Relaxed structures from a DFT study of interstitial H in amorphous In-W oxide (In:W = 5:1)

They can include metastable forms and reference structures, such as a clean host or a free molecule. Learned potentials proposed many of the starting structures, and made any amorphous part.

A periodic cell (HIn50O105W10, charge +1), relaxed in r2SCAN:
166
Lattice="13.115 0 0 0 13.115 0 0 0 13.115" pbc="T T T"
O 1.925 5.589 0.077
In 6.91 11.196 0.154
In 1.63 11.89 0.166
O 10.681 5.668 0.449
O 5.757 9.338 0.414
O 11.084 10.52 0.367
O 4.7 4.407 0.52
W 9.606 9.274 0.481
In 12.37 1.583 0.629
O 6.243 2.197 0.585
In 4.575 0.989 0.683
O 12.911 7.471 0.83
O 6.066 6.645 1.028
W 6.287 4.834 1.194
O 5.827 12.499 1.228
In 2.766 3.9 1.272
O 0.689 10.372 1.349
O 10.696 13.04 1.259
O 8.413 10.276 1.452
O 3.122 12.659 1.494
O 0.344 13.103 1.469
In 9.759 4.038 1.566
O 8.437 2.372 1.769
In 1.722 6.883 1.816
O 10.305 8.323 1.778
O 3.302 8.599 1.776
O 1.049 2.73 2.007
O 0.005 5.419 2.121
O 11.316 2.517 2.22
O 8.004 5.149 2.208
In 11.974 11.598 2.189
O 3.759 2.181 2.287
In 11.451 6.693 2.432
In 5.401 8.494 2.437
In 1.97 0.943 2.576
O 2.949 5.447 2.668
In 9.786 1.041 2.811
In 4.813 11.795 2.858
O 5.753 4.268 3.018
In 1.721 9.815 3.109
In 12.735 3.741 3.212
O 6.242 10.271 3.163
O 10.718 4.818 3.412
O 10.368 10.634 3.371
O 1.153 7.9 3.528
In 8.289 10.905 3.529
O 8.172 12.972 3.456
O 5.543 7.101 3.946
O 0.021 10.813 3.948
O 3.274 10.836 3.887
O 11.755 13.054 3.944
In 4.937 2.365 4.061
In 7.254 5.652 4.078
O 4.559 0.276 4.183
O 1.4 0.146 4.399
In 4.063 5.505 4.376
O 8.817 7.212 4.367
O 11.611 7.531 4.416
O 9.506 1.953 4.674
In 11.507 9.657 4.736
O 3.483 3.545 4.999
O 0.123 4.551 5.065
In 0.378 6.777 5.116
In 10.157 3.844 5.226
W 12.921 12.623 5.23
In 8.006 0.643 5.395
In 3.209 12.311 5.43
O 6.371 2.235 5.638
O 8.335 4.714 5.569
O 8.027 11.235 5.569
O 2.369 6.111 5.686
O 5.758 5.422 5.825
O 6.581 9.171 5.858
W 9.62 7.28 5.97
In 1.886 4.061 6.198
O 12.007 11.236 6.22
O 12.649 0.901 6.284
O 10.351 8.869 6.334
O 4.688 11.039 6.303
O 1.367 11.767 6.42
In 5.822 7.389 6.458
W 6.474 10.852 6.549
O 10.674 5.956 6.606
O 0.739 8.357 6.595
H 3.905 9.277 6.643
O 6.591 12.848 6.682
In 6.933 3.954 6.934
O 3.336 0.644 6.978
O 8.216 7.274 7.08
O 3.99 8.402 7.069
O 9.403 0.257 7.153
O 10.585 3.27 7.154
In 5.306 1.188 7.404
In 0.238 10.151 7.479
In 2.304 7.166 7.566
O 1.117 3.069 7.792
In 12.209 2.252 7.921
O 5.157 3.223 7.991
O 3.51 5.271 7.994
In 1.718 0.024 8.111
O 0.621 5.961 8.108
O 7.484 1.997 8.224
O 6.638 10.506 8.28
O 5.907 7.215 8.518
O 8.005 4.817 8.569
In 10.14 4.757 8.614
W 8.792 0.862 8.684
O 13.065 0.681 8.955
O 0.984 11.283 9.061
In 7.864 7.494 9.195
O 12.535 9.082 9.237
O 5.3 13.045 9.206
W 4.178 4.177 9.299
In 12.444 7.039 9.264
O 8.992 9.263 9.329
O 10.154 1.698 9.498
O 11.947 3.772 9.461
In 0.841 4.372 9.525
O 2.551 8.062 9.511
In 4.694 8.552 9.521
O 10.415 6.735 9.551
O 3.91 10.597 9.629
O 8.215 12.643 9.712
O 2.768 0.026 9.97
O 3.67 2.503 9.954
In 10.769 9.632 10.188
In 7.67 10.658 10.15
O 5.499 4.819 10.267
O 2.742 4.873 10.383
In 1.846 9.992 10.446
O 6.54 8.907 10.546
W 4.475 12.183 10.484
In 7.572 4.319 10.611
O 10.871 11.631 10.551
In 12.738 12.584 10.581
O 1.186 2.621 10.676
O 9.703 4.479 10.795
O 0.212 6.076 10.959
O 7.772 6.426 11.023
W 2.478 1.575 11.227
O 7.572 2.328 11.244
In 11.024 2.846 11.199
O 5.973 11.537 11.34
In 2.36 6.683 11.371
O 4.344 7.637 11.614
In 9.827 6.439 11.729
O 0.329 10.907 11.741
O 4.224 0.427 11.802
O 11.575 0.806 11.872
O 1.231 0.392 11.956
O 10.843 8.472 11.994
O 3.167 11.021 12.018
O 1.734 8.583 12.113
O 8.683 10.683 12.108
In 6.456 7.664 12.237
In 10.135 12.373 12.415
O 12.46 3.396 12.641
O 2.965 2.348 12.797
O 8.204 0.184 12.891
O 9.669 2.693 12.851
O 7.394 4.372 12.947
O 8.506 7.988 12.925
In 3.69 9.21 12.919
In 12.868 9.216 12.904
W 7.923 1.96 13.014
In 12.859 5.396 13.019

A periodic cell (HIn50O105W10, charge +1), relaxed in HSE06:
166
Lattice="13.115 0 0 0 13.115 0 0 0 13.115" pbc="T T T"
O 1.931 5.59 0.082
In 6.896 11.172 0.16
In 1.627 11.906 0.152
O 10.683 5.678 0.432
O 5.754 9.325 0.416
O 11.079 10.524 0.377
W 9.61 9.283 0.472
In 12.343 1.598 0.634
O 6.242 2.123 0.552
O 4.713 4.379 0.563
In 4.56 0.967 0.683
O 12.926 7.489 0.841
O 6.071 6.631 0.991
W 6.291 4.841 1.21
O 5.803 12.467 1.219
In 2.769 3.889 1.284
O 0.698 10.397 1.339
O 10.682 13.05 1.277
O 0.327 0.007 1.446
O 8.408 10.255 1.449
O 3.1 12.67 1.486
In 9.747 4.058 1.558
O 8.427 2.396 1.758
In 1.732 6.877 1.812
O 10.287 8.312 1.751
O 3.312 8.599 1.757
O 1.054 2.74 2.036
O 13.106 5.427 2.1
O 11.303 2.527 2.221
O 7.996 5.174 2.214
In 11.966 11.619 2.193
O 3.749 2.163 2.284
In 11.456 6.704 2.419
In 5.386 8.507 2.44
In 1.95 0.939 2.567
O 2.934 5.433 2.676
In 9.752 1.067 2.799
In 4.812 11.798 2.864
O 5.768 4.258 3.023
In 1.715 9.827 3.093
In 12.718 3.76 3.188
O 6.235 10.273 3.157
O 10.707 4.823 3.403
O 10.358 10.639 3.357
O 1.24 7.901 3.531
In 8.285 10.916 3.513
O 8.175 12.974 3.476
O 5.532 7.074 3.888
O 0.01 10.805 3.926
O 3.266 10.845 3.862
O 11.773 13.043 3.963
In 4.912 2.361 4.059
In 7.24 5.668 4.08
O 4.549 0.274 4.178
O 1.403 0.129 4.386
In 4.056 5.518 4.373
O 8.799 7.212 4.416
O 11.666 7.564 4.368
O 9.479 1.963 4.665
In 11.487 9.665 4.717
O 3.485 3.56 4.994
O 0.138 4.59 5.01
In 0.412 6.809 5.094
In 10.121 3.85 5.214
W 12.939 12.605 5.227
In 7.981 0.666 5.39
In 3.221 12.291 5.427
O 6.34 2.234 5.64
O 8.295 4.689 5.554
O 8.009 11.173 5.552
O 2.374 6.093 5.718
O 5.749 5.451 5.831
O 6.551 9.13 5.895
W 9.594 7.292 6.008
In 1.849 4.049 6.13
O 12.032 11.206 6.206
O 12.675 0.866 6.287
O 10.356 8.864 6.32
O 4.695 11.009 6.293
O 1.378 11.746 6.405
In 5.805 7.37 6.534
W 6.477 10.827 6.537
O 10.651 5.968 6.58
O 0.764 8.343 6.6
O 6.565 12.829 6.622
H 3.918 9.258 6.672
In 6.896 3.944 6.922
O 3.344 0.597 6.988
O 9.373 0.271 7.148
O 10.666 3.306 7.118
O 8.229 7.271 7.148
O 3.983 8.383 7.093
In 5.302 1.164 7.406
In 0.242 10.127 7.469
In 2.3 7.158 7.589
O 1.113 3.12 7.762
In 12.245 2.246 7.909
O 5.118 3.212 7.99
O 3.614 5.368 8.067
In 1.735 13.073 8.117
O 7.431 1.938 8.224
O 0.629 5.982 8.165
O 6.684 10.53 8.262
O 8.025 4.707 8.547
In 10.149 4.729 8.613
O 5.93 7.248 8.573
W 8.773 0.86 8.68
O 13.089 0.661 8.941
O 1.007 11.237 9.043
In 7.867 7.568 9.24
O 12.493 9.077 9.205
O 5.3 13.024 9.214
W 4.191 4.191 9.308
In 12.444 7.046 9.304
O 9.008 9.295 9.38
O 10.108 1.731 9.481
O 11.953 3.739 9.465
In 0.834 4.369 9.529
O 2.552 8.071 9.528
O 10.431 6.704 9.551
In 4.682 8.542 9.563
O 3.93 10.592 9.655
O 8.241 12.636 9.709
O 2.784 0.024 9.964
O 3.67 2.514 9.976
In 10.792 9.672 10.207
In 7.665 10.68 10.165
O 5.514 4.79 10.277
O 2.735 4.867 10.376
In 1.857 9.995 10.459
W 4.475 12.183 10.491
In 7.592 4.323 10.592
O 6.54 8.932 10.569
O 10.892 11.655 10.585
In 12.744 12.614 10.598
O 1.195 2.61 10.664
O 9.71 4.488 10.791
O 0.211 6.072 10.98
O 7.782 6.428 11.014
W 2.487 1.584 11.216
O 7.584 2.35 11.241
In 11.015 2.855 11.207
In 2.356 6.676 11.374
O 5.969 11.553 11.352
O 4.347 7.638 11.619
In 9.839 6.444 11.716
O 0.331 10.903 11.729
O 4.212 0.421 11.803
O 1.241 0.381 11.923
O 11.565 0.823 11.881
O 10.858 8.493 11.988
O 3.165 11.012 12.026
O 1.738 8.579 12.109
O 8.678 10.711 12.125
In 6.464 7.67 12.24
In 10.133 12.39 12.431
O 12.454 3.401 12.647
O 2.943 2.34 12.79
O 8.23 0.222 12.88
O 9.665 2.725 12.856
O 8.521 8.016 12.882
In 3.689 9.204 12.916
In 12.883 9.227 12.916
W 7.92 1.982 13.001
O 7.376 4.335 12.976
In 12.865 5.395 13.023

A periodic cell (In50O105W10), relaxed in r2SCAN:
165
Lattice="13.115 0 0 0 13.115 0 0 0 13.115" pbc="T T T"
O 1.918 5.582 0.061
In 6.907 11.203 0.146
In 1.625 11.885 0.183
O 10.67 5.66 0.44
O 5.753 9.345 0.401
O 11.074 10.517 0.353
O 4.721 4.406 0.53
W 9.588 9.271 0.459
In 12.375 1.577 0.63
O 6.243 2.155 0.578
In 4.57 0.97 0.696
O 12.884 7.464 0.819
O 6.073 6.663 1.005
W 6.3 4.86 1.21
In 2.772 3.903 1.26
O 5.831 12.487 1.253
O 10.691 13.034 1.261
O 8.421 10.301 1.44
O 0.663 10.373 1.36
O 3.118 12.661 1.498
O 0.343 13.103 1.487
In 9.748 4.043 1.577
O 8.432 2.378 1.777
In 1.712 6.891 1.789
O 10.276 8.308 1.753
O 3.299 8.609 1.771
O 1.053 2.728 2.004
O 0.003 5.413 2.106
O 11.325 2.522 2.217
O 8.001 5.179 2.237
In 11.975 11.594 2.19
O 3.762 2.196 2.276
In 11.448 6.694 2.415
In 5.401 8.502 2.416
In 1.985 0.949 2.589
O 2.942 5.459 2.64
In 9.797 1.053 2.808
In 4.847 11.791 2.905
O 5.751 4.286 3.022
In 1.725 9.808 3.106
In 12.749 3.744 3.218
O 6.27 10.257 3.173
O 10.726 4.824 3.407
O 10.398 10.607 3.362
O 1.13 7.9 3.502
In 8.323 10.9 3.515
O 8.206 12.969 3.494
O 5.511 7.111 3.919
O 3.26 10.857 3.867
O 11.744 13.05 3.944
O 0.038 10.821 3.962
In 4.937 2.383 4.057
In 7.24 5.71 4.112
O 4.512 0.31 4.159
In 4.053 5.506 4.347
O 1.39 0.162 4.406
O 8.817 7.237 4.382
O 11.611 7.526 4.392
O 9.536 1.986 4.663
In 11.543 9.647 4.743
O 3.471 3.552 4.98
O 0.154 4.554 5.067
In 0.377 6.764 5.1
In 10.168 3.882 5.24
W 12.912 12.628 5.233
In 8.062 0.685 5.417
In 3.19 12.308 5.421
O 6.375 2.218 5.625
O 8.319 4.701 5.558
O 8.103 11.148 5.567
O 2.38 6.147 5.658
O 5.741 5.436 5.814
O 6.599 9.086 5.944
W 9.664 7.283 5.968
O 4.881 11.203 6.069
O 12.01 11.245 6.225
O 12.636 0.904 6.285
In 1.935 4.104 6.253
O 10.416 8.863 6.351
O 1.365 11.779 6.429
In 5.6 7.396 6.507
W 6.55 10.804 6.522
O 10.711 5.92 6.554
O 0.665 8.352 6.581
O 6.805 12.861 6.806
In 6.926 3.968 6.936
O 3.375 0.604 6.994
O 9.539 0.261 7.128
O 8.322 7.259 7.116
O 10.582 3.264 7.162
O 3.954 8.39 7.29
In 5.369 1.125 7.373
In 2.298 7.218 7.548
In 0.245 10.153 7.482
O 1.1 3.054 7.787
In 12.205 2.245 7.925
O 3.426 5.081 7.913
O 5.212 3.159 8.009
In 1.731 0.024 8.118
O 0.646 5.964 8.093
O 7.59 2.029 8.187
O 6.564 10.527 8.284
O 5.936 7.088 8.537
W 8.841 0.832 8.637
O 8.022 4.822 8.565
In 10.152 4.758 8.614
O 13.076 0.681 8.961
O 0.977 11.283 9.068
In 7.847 7.475 9.182
O 12.517 9.094 9.239
O 5.277 13.049 9.218
W 4.17 4.109 9.283
In 12.479 7.052 9.257
O 8.962 9.255 9.325
In 4.652 8.538 9.373
O 10.179 1.653 9.51
O 11.954 3.766 9.466
In 0.854 4.37 9.51
O 10.451 6.725 9.551
O 2.433 8.059 9.576
O 3.881 10.609 9.644
O 8.232 12.62 9.665
O 3.658 2.467 9.944
O 2.74 0.017 9.994
In 7.626 10.653 10.126
O 5.491 4.774 10.249
In 10.74 9.623 10.172
O 2.764 4.884 10.355
O 6.484 8.9 10.489
In 1.831 9.978 10.46
O 10.87 11.619 10.547
W 4.457 12.176 10.49
In 7.564 4.318 10.593
In 12.732 12.571 10.572
O 1.193 2.631 10.683
O 9.699 4.467 10.792
O 0.208 6.061 10.953
O 7.776 6.418 11.028
W 2.46 1.562 11.248
O 7.567 2.337 11.248
In 11.02 2.833 11.196
O 5.96 11.541 11.348
In 2.351 6.691 11.36
O 4.322 7.636 11.598
In 9.828 6.429 11.716
O 0.327 10.912 11.75
O 4.203 0.426 11.815
O 11.576 0.792 11.876
O 1.209 0.403 11.987
O 10.819 8.466 11.984
O 3.154 11.026 12.031
O 8.67 10.683 12.086
In 6.42 7.672 12.185
O 1.718 8.581 12.17
In 10.13 12.366 12.409
O 12.462 3.383 12.634
O 2.965 2.356 12.798
O 8.207 0.184 12.886
O 9.676 2.686 12.859
O 8.464 8.013 12.907
In 3.688 9.206 12.904
In 12.852 9.219 12.907
W 7.922 1.963 13.01
O 7.408 4.352 12.98
In 12.854 5.383 13.008

A periodic cell (In50O105W10), relaxed in HSE06:
165
Lattice="13.115 0 0 0 13.115 0 0 0 13.115" pbc="T T T"
O 1.922 5.584 0.069
In 6.895 11.181 0.15
In 1.619 11.9 0.171
O 10.673 5.666 0.424
O 5.749 9.332 0.395
W 9.59 9.278 0.448
O 11.066 10.523 0.36
In 12.335 1.593 0.64
O 6.249 2.087 0.556
O 4.734 4.376 0.566
In 4.559 0.954 0.695
O 12.894 7.48 0.829
O 6.077 6.645 0.96
W 6.302 4.863 1.224
O 5.804 12.457 1.24
In 2.778 3.896 1.276
O 10.682 13.049 1.278
O 8.416 10.281 1.436
O 0.665 10.402 1.354
O 0.326 0.012 1.461
O 3.093 12.679 1.487
In 9.742 4.062 1.576
O 10.262 8.299 1.725
O 8.431 2.399 1.77
In 1.72 6.888 1.783
O 3.308 8.613 1.752
O 1.062 2.747 2.039
O 13.103 5.424 2.091
O 11.319 2.537 2.233
O 7.995 5.202 2.24
In 11.969 11.617 2.195
O 3.755 2.178 2.277
In 11.453 6.707 2.407
In 5.39 8.514 2.409
In 1.96 0.951 2.576
O 2.933 5.455 2.642
In 9.772 1.077 2.805
In 4.847 11.798 2.909
O 5.767 4.275 3.024
In 1.719 9.824 3.092
In 12.744 3.769 3.213
O 6.261 10.262 3.157
O 10.391 10.616 3.347
O 10.72 4.831 3.406
O 1.197 7.907 3.496
In 8.32 10.91 3.499
O 8.218 12.968 3.514
O 5.515 7.078 3.842
O 3.251 10.872 3.841
O 0.029 10.816 3.945
O 11.765 13.045 3.961
In 4.914 2.383 4.058
In 7.232 5.727 4.11
O 4.522 0.304 4.164
In 4.053 5.527 4.338
O 1.396 0.148 4.394
O 8.804 7.242 4.428
O 11.656 7.56 4.353
O 9.51 1.995 4.661
In 11.523 9.662 4.725
O 3.483 3.581 4.979
O 0.196 4.602 5.028
In 0.41 6.799 5.078
In 10.131 3.888 5.233
W 12.931 12.616 5.231
In 8.036 0.709 5.41
In 3.202 12.295 5.418
O 8.281 4.681 5.542
O 8.071 11.064 5.544
O 6.351 2.221 5.625
O 2.398 6.164 5.678
O 5.736 5.469 5.816
W 9.648 7.3 6.001
O 6.541 9.043 5.965
O 4.855 11.153 6.08
In 1.937 4.129 6.23
O 12.03 11.227 6.212
O 12.662 0.876 6.288
O 10.428 8.864 6.34
O 1.374 11.764 6.415
O 10.688 5.936 6.529
W 6.531 10.769 6.504
In 5.59 7.367 6.597
O 0.69 8.352 6.58
O 6.756 12.831 6.714
In 6.894 3.957 6.92
O 3.382 0.565 7.004
O 9.511 0.249 7.121
O 10.656 3.298 7.133
O 8.341 7.269 7.176
In 5.368 1.1 7.374
O 3.955 8.352 7.363
In 0.238 10.138 7.475
In 2.279 7.224 7.57
O 1.097 3.108 7.766
In 12.246 2.248 7.915
O 3.452 5.073 7.925
O 5.201 3.134 8.015
O 0.647 5.99 8.143
In 1.747 13.078 8.124
O 7.563 1.957 8.175
O 6.615 10.533 8.259
O 8.04 4.721 8.537
W 8.846 0.819 8.634
In 10.16 4.731 8.617
O 5.957 7.093 8.602
O 13.104 0.668 8.951
O 0.99 11.246 9.055
In 7.849 7.542 9.223
O 12.476 9.088 9.211
O 5.279 13.021 9.223
W 4.17 4.098 9.283
In 12.477 7.058 9.302
In 4.636 8.514 9.425
O 8.978 9.281 9.376
O 10.164 1.67 9.491
O 11.963 3.743 9.474
In 0.853 4.374 9.513
O 10.465 6.691 9.558
O 2.413 8.065 9.602
O 3.898 10.603 9.673
O 8.254 12.61 9.657
O 2.757 0.013 9.99
O 3.659 2.467 9.958
In 7.62 10.672 10.134
O 5.495 4.75 10.232
In 10.758 9.66 10.194
O 2.768 4.889 10.347
O 6.487 8.921 10.506
In 1.836 9.982 10.474
W 4.456 12.174 10.496
In 7.572 4.322 10.562
O 10.885 11.641 10.576
In 12.733 12.596 10.582
O 1.213 2.628 10.676
O 9.698 4.467 10.785
O 0.208 6.056 10.976
O 7.784 6.415 11.021
W 2.464 1.562 11.245
In 11.013 2.841 11.202
O 7.578 2.363 11.251
In 2.343 6.688 11.366
O 5.956 11.554 11.359
O 4.323 7.646 11.588
In 9.836 6.425 11.704
O 0.325 10.909 11.74
O 4.193 0.424 11.813
O 11.569 0.805 11.885
O 1.216 0.391 11.953
O 10.83 8.485 11.981
O 3.149 11.021 12.04
O 8.664 10.709 12.102
In 6.427 7.675 12.185
O 1.721 8.582 12.176
In 10.129 12.382 12.424
O 12.455 3.385 12.64
O 2.944 2.345 12.796
O 8.236 0.224 12.874
O 9.678 2.712 12.866
O 8.476 8.039 12.869
In 3.687 9.204 12.899
In 12.863 9.231 12.922
W 7.924 1.987 13.003
O 7.392 4.314 13.012
In 12.858 5.378 13.017

A periodic cell (HIn50O105W10, charge +1), relaxed in r2SCAN:
166
Lattice="13.115 0 0 0 13.115 0 0 0 13.115" pbc="T T T"
O 1.919 5.583 0.051
In 6.886 11.175 0.158
In 1.636 11.886 0.183
O 10.681 5.674 0.423
O 5.745 9.33 0.408
O 11.075 10.511 0.351
O 4.703 4.385 0.483
W 9.587 9.266 0.462
In 12.423 1.576 0.632
In 4.586 0.989 0.695
O 6.303 2.189 0.702
O 12.892 7.471 0.818
O 6.091 6.629 0.991
W 6.274 4.829 1.172
In 2.757 3.904 1.254
O 5.861 12.516 1.256
O 10.716 13.026 1.263
O 8.418 10.297 1.442
O 0.67 10.368 1.359
O 3.138 12.662 1.492
O 0.363 13.095 1.501
In 9.815 4.074 1.593
In 1.725 6.892 1.782
O 10.275 8.305 1.756
O 3.293 8.605 1.774
O 8.499 2.299 1.875
O 1.05 2.711 1.999
O 0.015 5.408 2.091
O 11.328 2.527 2.211
O 8.01 5.062 2.208
In 12 11.564 2.177
O 3.762 2.204 2.27
In 11.492 6.725 2.421
In 5.393 8.514 2.426
H 7.754 2.354 2.484
In 2.004 0.938 2.601
O 2.96 5.46 2.625
In 9.978 0.964 2.93
In 4.819 11.799 2.88
O 5.751 4.26 2.982
In 1.718 9.796 3.115
In 12.769 3.752 3.22
O 6.259 10.282 3.154
O 10.753 4.842 3.41
O 10.394 10.629 3.356
O 1.104 7.888 3.492
In 8.313 10.92 3.503
O 8.251 12.998 3.5
O 5.524 7.091 3.886
O 3.255 10.845 3.868
O 11.755 13.051 3.94
O 0.033 10.817 3.967
O 4.464 0.309 4.143
In 4.877 2.378 4.087
In 7.236 5.696 4.07
O 1.391 0.155 4.415
In 4.037 5.524 4.353
O 8.802 7.225 4.356
O 11.599 7.54 4.4
O 9.527 2.016 4.674
In 11.518 9.661 4.749
O 3.436 3.571 4.975
O 0.136 4.561 5.076
In 0.363 6.778 5.115
W 12.924 12.619 5.246
In 10.186 3.912 5.254
In 8.072 0.68 5.435
In 3.188 12.29 5.43
O 8.306 4.686 5.521
O 6.362 2.206 5.603
O 8.099 11.159 5.556
O 2.369 6.16 5.655
O 5.734 5.433 5.795
W 9.64 7.281 5.947
O 6.593 9.087 5.921
O 4.89 11.215 6.072
O 12.006 11.245 6.232
O 12.631 0.896 6.287
In 1.915 4.125 6.267
O 10.378 8.865 6.34
O 1.355 11.779 6.432
O 10.688 5.919 6.536
In 5.629 7.384 6.523
W 6.554 10.797 6.518
O 0.663 8.359 6.588
O 6.819 12.86 6.827
In 6.921 3.958 6.909
O 3.376 0.592 6.999
O 9.563 0.256 7.129
O 8.294 7.251 7.096
O 10.588 3.262 7.166
O 3.972 8.381 7.287
In 5.37 1.114 7.384
In 2.302 7.229 7.546
In 0.235 10.153 7.494
O 1.098 3.054 7.795
In 12.209 2.245 7.927
O 3.423 5.076 7.896
O 5.211 3.152 8.003
In 1.736 0.024 8.131
O 0.644 5.966 8.085
O 7.594 2.028 8.156
O 6.572 10.508 8.278
O 8.021 4.809 8.536
W 8.836 0.83 8.625
In 10.146 4.744 8.617
O 5.948 7.086 8.554
O 13.082 0.692 8.974
O 0.973 11.288 9.07
In 12.47 7.052 9.248
In 7.859 7.511 9.174
O 12.511 9.094 9.246
O 5.271 13.048 9.228
W 4.159 4.104 9.267
O 8.974 9.277 9.325
In 4.658 8.545 9.37
O 10.146 1.662 9.529
O 11.947 3.764 9.476
In 0.846 4.374 9.51
O 10.443 6.702 9.552
O 2.438 8.066 9.57
O 3.881 10.615 9.65
O 8.215 12.63 9.66
O 3.633 2.463 9.928
O 2.73 0.015 10.02
In 7.625 10.666 10.129
O 5.472 4.773 10.243
In 10.746 9.644 10.185
O 2.76 4.888 10.34
In 7.537 4.354 10.548
O 6.487 8.913 10.494
In 1.833 9.983 10.457
W 4.454 12.177 10.503
O 10.87 11.64 10.561
In 12.732 12.586 10.585
O 1.186 2.655 10.721
O 9.667 4.433 10.801
O 0.205 6.065 10.945
O 7.782 6.432 11.012
O 7.447 2.319 11.179
In 11.02 2.833 11.199
W 2.455 1.571 11.254
In 2.354 6.694 11.347
O 5.958 11.545 11.36
O 4.324 7.635 11.598
In 9.826 6.425 11.707
O 4.214 0.445 11.821
O 0.331 10.923 11.752
O 11.554 0.821 11.89
O 1.195 0.422 12.007
O 10.814 8.467 11.983
O 3.162 11.028 12.039
O 8.661 10.705 12.097
In 6.419 7.671 12.178
O 1.717 8.583 12.162
In 10.126 12.367 12.424
O 12.408 3.397 12.665
O 8.203 0.25 12.829
O 2.975 2.357 12.803
W 7.877 2.009 12.896
O 9.586 2.72 12.912
O 7.38 4.317 12.923
O 8.458 8.017 12.907
In 3.68 9.198 12.904
In 12.855 9.222 12.898
In 12.857 5.399 12.996

A periodic cell (HIn50O105W10, charge +1), relaxed in HSE06:
166
Lattice="13.115 0 0 0 13.115 0 0 0 13.115" pbc="T T T"
O 1.921 5.585 0.059
In 6.872 11.149 0.163
In 1.633 11.9 0.171
O 10.685 5.679 0.407
O 5.741 9.314 0.404
O 11.066 10.517 0.358
O 4.711 4.361 0.509
W 9.589 9.273 0.451
In 12.387 1.594 0.645
In 4.583 0.979 0.69
O 6.311 2.139 0.69
O 12.904 7.489 0.831
O 6.097 6.605 0.942
W 6.274 4.825 1.179
O 5.839 12.491 1.239
In 2.763 3.897 1.266
O 10.714 13.043 1.28
O 8.41 10.272 1.441
O 0.669 10.399 1.352
O 0.351 0.004 1.472
O 3.12 12.68 1.482
In 9.808 4.095 1.599
O 10.259 8.294 1.726
In 1.733 6.89 1.778
O 3.301 8.612 1.755
O 8.497 2.316 1.879
O 1.055 2.731 2.03
O 0 5.422 2.079
O 11.326 2.543 2.23
O 8.008 5.089 2.205
In 11.995 11.585 2.177
O 3.755 2.186 2.269
In 11.495 6.74 2.412
In 5.377 8.535 2.426
H 7.748 2.376 2.476
In 1.981 0.942 2.585
O 2.949 5.452 2.629
In 9.976 0.982 2.946
In 4.812 11.813 2.876
O 5.774 4.239 2.974
In 1.71 9.815 3.1
O 6.242 10.294 3.138
In 12.767 3.78 3.219
O 10.386 10.638 3.337
O 10.748 4.85 3.413
O 1.181 7.897 3.49
In 8.309 10.931 3.488
O 8.273 12.997 3.526
O 5.524 7.054 3.799
O 3.243 10.864 3.84
O 0.02 10.82 3.946
O 11.761 13.053 3.953
In 4.856 2.377 4.087
In 7.228 5.714 4.063
O 4.477 0.304 4.152
In 4.034 5.547 4.346
O 1.39 0.146 4.398
O 8.785 7.233 4.403
O 11.648 7.577 4.358
O 9.507 2.028 4.683
In 11.496 9.677 4.727
O 3.452 3.599 4.974
O 0.186 4.612 5.038
In 0.398 6.813 5.091
W 12.937 12.611 5.237
In 10.147 3.926 5.252
In 8.042 0.71 5.429
In 3.199 12.277 5.426
O 8.265 4.671 5.504
O 8.06 11.065 5.53
O 6.339 2.214 5.601
O 2.39 6.179 5.677
O 5.726 5.468 5.794
O 6.526 9.039 5.94
W 9.621 7.3 5.98
O 4.848 11.152 6.098
In 1.924 4.149 6.248
O 12.024 11.231 6.214
O 12.65 0.87 6.286
O 10.393 8.866 6.327
O 1.359 11.769 6.414
O 10.664 5.934 6.502
W 6.527 10.759 6.498
In 5.612 7.354 6.612
O 0.687 8.361 6.585
O 6.755 12.827 6.716
In 6.886 3.95 6.891
O 3.379 0.556 7.008
O 9.529 0.244 7.123
O 10.664 3.299 7.141
O 8.315 7.264 7.159
In 5.367 1.089 7.382
O 3.97 8.343 7.366
In 0.225 10.14 7.483
In 2.279 7.239 7.569
O 1.094 3.108 7.776
In 12.252 2.248 7.918
O 3.445 5.059 7.907
O 5.202 3.127 8.007
O 7.562 1.949 8.145
O 0.645 5.993 8.137
In 1.753 13.075 8.136
O 6.63 10.511 8.25
O 8.039 4.704 8.51
W 8.841 0.817 8.627
In 10.154 4.713 8.627
O 5.967 7.087 8.618
O 13.109 0.675 8.96
O 0.989 11.248 9.054
In 7.856 7.574 9.215
O 12.466 9.089 9.212
O 5.276 13.017 9.23
W 4.159 4.09 9.268
In 12.47 7.06 9.295
In 4.639 8.516 9.425
O 8.988 9.298 9.382
O 10.132 1.681 9.512
O 11.959 3.737 9.487
In 0.848 4.379 9.515
O 10.462 6.662 9.562
O 2.415 8.071 9.6
O 3.899 10.605 9.68
O 8.239 12.616 9.652
O 3.637 2.46 9.94
O 2.75 0.009 10.014
In 7.618 10.681 10.139
O 5.479 4.746 10.224
In 10.764 9.68 10.207
O 2.766 4.891 10.333
In 7.546 4.354 10.522
O 6.488 8.93 10.51
In 1.839 9.986 10.471
W 4.456 12.173 10.507
O 10.886 11.662 10.592
In 12.733 12.611 10.595
O 1.208 2.648 10.71
O 9.667 4.429 10.797
O 0.207 6.059 10.969
O 7.792 6.426 11.005
O 7.464 2.339 11.187
In 11.017 2.84 11.208
W 2.461 1.568 11.25
In 2.346 6.689 11.355
O 5.954 11.556 11.371
O 4.325 7.643 11.587
In 9.833 6.42 11.697
O 0.33 10.919 11.741
O 4.209 0.443 11.818
O 11.549 0.836 11.9
O 1.205 0.406 11.97
O 10.829 8.486 11.98
O 3.158 11.023 12.049
O 8.655 10.731 12.115
In 6.426 7.67 12.178
O 1.72 8.583 12.169
In 10.126 12.384 12.441
O 12.406 3.4 12.67
O 8.238 0.289 12.82
O 2.955 2.344 12.8
W 7.885 2.032 12.897
O 9.588 2.751 12.928
O 7.37 4.286 12.949
O 8.472 8.043 12.864
In 3.679 9.194 12.898
In 12.866 9.233 12.912
In 12.861 5.396 13.007
